First-principles data

At the AMSET without the carriers' screening of phonons (r²SCAN's bands fitted to HSE06's, with spin-orbit coupling) level, Zn2Mo3O8 [P63mc] (temperature: 900, bands: hse06, carriers: electrons, doping: 19) shows a mobility of electrons at 900 K by AMSET of 0.0 cm²/(V s), a mobility of electrons at 900 K by AMSET along the second-best axis of 0.0 cm²/(V s), a share of polar phonons in the pure crystal's scattering of electrons at 900 K of 98 %, a rate at which polar phonons scatter electrons in the pure crystal at 900 K of 747.9 per ps, a mobility with 10¹⁹ electrons per cm³ at 900 K by AMSET of 0.0 cm²/(V s) and a conductivity with 10¹⁹ electrons per cm³ at 900 K by AMSET of 0.00 S/cm.

At the AMSET without the carriers' screening of phonons (r²SCAN's bands fitted to HSE06's, with spin-orbit coupling) level, Mg3BiSb5 [I212121] (temperature: 900, bands: hse06, carriers: electrons, doping: 19) shows a mobility of electrons at 900 K by AMSET of 58 cm²/(V s), a mobility of electrons at 900 K by AMSET along the second-best axis of 69 cm²/(V s), a share of polar phonons in the pure crystal's scattering of electrons at 900 K of 80 %, a rate at which polar phonons scatter electrons in the pure crystal at 900 K of 70.4 per ps, a mobility with 10¹⁹ electrons per cm³ at 900 K by AMSET of 51 cm²/(V s) and a conductivity with 10¹⁹ electrons per cm³ at 900 K by AMSET of 81 S/cm.

According to AMSET without the carriers' screening of phonons (r²SCAN's bands fitted to HSE06's, with spin-orbit coupling), Bi6TeO12 [P-1] has a mobility of electrons at 900 K by AMSET of 2 cm²/(V s), a peak power factor with electrons at 900 K by AMSET of 2.4 μW/(cm K²), a Seebeck coefficient with 10¹⁹ electrons per cm³ at 900 K by AMSET of -460 μV/K, a peak figure of merit with electrons at 900 K for an assumed lattice of 0.20, a mobility of electrons at 900 K by AMSET along the second-best axis of 1 cm²/(V s) and a rate at which polar phonons scatter electrons in the pure crystal at 900 K of 796.8 per ps.

At the AMSET without the carriers' screening of phonons (r²SCAN's bands fitted to HSE06's, with spin-orbit coupling) level, ordered Cu3Ta0.5Nb0.5Te4 [F-43m] (temperature: 900, bands: hse06, carriers: electrons, doping: 19) shows a mobility of electrons at 900 K by AMSET of 19 cm²/(V s), a mobility of electrons at 900 K by AMSET along the second-best axis of 19 cm²/(V s), a share of polar phonons in the pure crystal's scattering of electrons at 900 K of 79 %, a rate at which polar phonons scatter electrons in the pure crystal at 900 K of 41.4 per ps, a mobility with 10¹⁹ electrons per cm³ at 900 K by AMSET of 11 cm²/(V s) and a conductivity with 10¹⁹ electrons per cm³ at 900 K by AMSET of 18 S/cm.

At the AMSET without the carriers' screening of phonons (r²SCAN's bands fitted to HSE06's, with spin-orbit coupling) level, MgTe [R-3m] (temperature: 900, bands: hse06, carriers: electrons, doping: 19) shows a mobility of electrons at 900 K by AMSET of 13 cm²/(V s), a mobility of electrons at 900 K by AMSET along the second-best axis of 16 cm²/(V s), a share of polar phonons in the pure crystal's scattering of electrons at 900 K of 97 %, a rate at which polar phonons scatter electrons in the pure crystal at 900 K of 291.1 per ps, a mobility with 10¹⁹ electrons per cm³ at 900 K by AMSET of 13 cm²/(V s) and a conductivity with 10¹⁹ electrons per cm³ at 900 K by AMSET of 20 S/cm.

According to AMSET without the carriers' screening of phonons (r²SCAN's bands fitted to HSE06's, with spin-orbit coupling), AcP [Fm-3m] (temperature: 900, bands: hse06, carriers: electrons, doping: 19) has a mobility of electrons at 900 K by AMSET of 42 cm²/(V s), a mobility of electrons at 900 K by AMSET along the second-best axis of 42 cm²/(V s), a share of polar phonons in the pure crystal's scattering of electrons at 900 K of 95 %, a rate at which polar phonons scatter electrons in the pure crystal at 900 K of 165.1 per ps, a mobility with 10¹⁹ electrons per cm³ at 900 K by AMSET of 41 cm²/(V s) and a conductivity with 10¹⁹ electrons per cm³ at 900 K by AMSET of 84 S/cm.

According to AMSET without the carriers' screening of phonons (r²SCAN's bands fitted to HSE06's, with spin-orbit coupling), AgScTe2 [C2/m] has a mobility of electrons at 900 K by AMSET of 10 cm²/(V s), a peak power factor with electrons at 900 K by AMSET of 21.9 μW/(cm K²), a Seebeck coefficient with 10¹⁹ electrons per cm³ at 900 K by AMSET of -471 μV/K, a peak figure of merit with electrons at 900 K for an assumed lattice of 1.10, a mobility of electrons at 900 K by AMSET along the second-best axis of 10 cm²/(V s) and a rate at which polar phonons scatter electrons in the pure crystal at 900 K of 213.5 per ps.

According to AMSET without the carriers' screening of phonons (r²SCAN's bands fitted to HSE06's, with spin-orbit coupling), ordered Hg0.125Cd0.875S2 [R-3] (temperature: 900, bands: hse06, carriers: electrons, doping: 19) has a mobility of electrons at 900 K by AMSET of 2 cm²/(V s), a mobility of electrons at 900 K by AMSET along the second-best axis of 2 cm²/(V s), a share of polar phonons in the pure crystal's scattering of electrons at 900 K of 91 %, a rate at which polar phonons scatter electrons in the pure crystal at 900 K of 557.7 per ps, a mobility with 10¹⁹ electrons per cm³ at 900 K by AMSET of 2 cm²/(V s) and a conductivity with 10¹⁹ electrons per cm³ at 900 K by AMSET of 3 S/cm.